RPBE//r²SCAN+rVV10 run on fluorinated monoclinic HfO₂(1̄11) surface at a F coverage of 18.3 nm⁻², reaction Hf(NH2)3* + F* + NH3(g) → Hf(NH2)4* + HF(g) at a top Hf atom (originally bonded to 6 F; already out on the surface, 6.3 Å from its lattice site), reconstructed surface, 1.31 nm² cell (remark: not checked against measurements; the surface has many rebuilt forms, and lower ones may exist; the surface is metastable, as it has a lower form) finished: reaction energy of the ligand's uptake = 1.06 eV
r²SCAN+rVV10 run on GaF₃(011̄2) surface with one added formula unit of GaF₃, reaction Ga(HCOO)* + F* + HCOOH(g) → Ga(HCOO)2* + HF(g) at the added Ga atom (originally bonded to 6 F), periodic surface cell, 2.01 nm² in area (remark: not checked against measurements; a state may be metastable) finished: reaction energy of the ligand's uptake = -0.64 eV
r²SCAN+rVV10 run on α-AlF3(01-12) at its sixfold site, reaction Al(NMe2)* + F* + HNMe2(g) → Al(NMe2)2* + HF(g) at a top Al atom (originally bonded to 6 F), 1.92 nm² cell (remark: not checked against measurements; a state may be metastable) finished: reaction energy of the ligand's uptake = 1.39 eV
RPBE//r²SCAN+rVV10 run on β-ZrF₄(100) with one added ZrF₄ unit, reaction Zr(OCH3)3* + F* + CH3OH(g) → Zr(OCH3)4* + HF(g) at the added Zr atom (originally bonded to 6 F), periodic surface cell, 1.54 nm² in area (remark: not checked against measurements) finished: reaction energy of the ligand's uptake = 0.48 eV